PET-OMat-S (machine-learned potential) predicts that Ba2YCu3O8 in P4/mmm (biaxially strained by -1% in the (001) plane) has an energy relative to the unstrained cell of 2.383 meV/atom and a mean in-plane stress, positive in tension of -3.042 GPa.
As measured, ScAlO3 (perovskite, Pnma) has a shear modulus of 140 GPa (isotropic aggregate value). GGA-PBE predicts that scandium aluminate (ScAlO3) in Pm-3m has a hole mass (harmonic mean over directions) of 0.649 m_e, a shear modulus (Hill average) of 129.9 GPa, a Young's modulus (Hill average) of 320.7 GPa, an energy relative to the R-3c structure of 325.3 meV/atom and a Poisson's ratio (Hill average) of 0.234.